Computed values

## monoclinic ordered In0.6Ga0.4P (C2, no. 5)
PET-OMat-S+D3(BJ) (machine-learned potential) results
remark: without LO-TO splitting
highest Γ-point phonon frequency: 365 1/cm

## rhombohedral Fe2CoNi intermetallic (R3m, no. 160)
EAM (force field) results
remark: without LO-TO splitting
highest Γ-point phonon frequency: 293 1/cm

## rhombohedral In5NAs3Sb (R3m, no. 160)
DFT (PBEsol) results
remark: without LO-TO splitting
highest Γ-point phonon frequency: 494 1/cm

## Fr2KYBr6 (Fm-3m)
DFT (PBEsol) results
remark: without LO-TO splitting
highest Γ-point phonon frequency: 202 1/cm

## monoclinic ordered W0.5Mo0.5S0.5Se1.5 (P21/m, no. 11)
PET-OMat-S+D3(BJ) (machine-learned potential) results
remark: without LO-TO splitting
highest Γ-point phonon frequency: 409 1/cm

## monoclinic Ag2Cr2SiS6 (C2/m, no. 12)
DFT (PBEsol) results
remark: not the ground state; without LO-TO splitting
highest Γ-point phonon frequency: 436 1/cm

## rhombohedral Mg4Pt3 intermetallic (R-3m, no. 166)
PET-OMAD-S (machine-learned potential) results
remark: without LO-TO splitting
highest Γ-point phonon frequency: 316 1/cm

## monoclinic francium sodium iodide (Fr2Na3I5) (C2/m, no. 12)
r2SCAN meta-GGA results
remark: without LO-TO splitting
highest Γ-point phonon frequency: 156 1/cm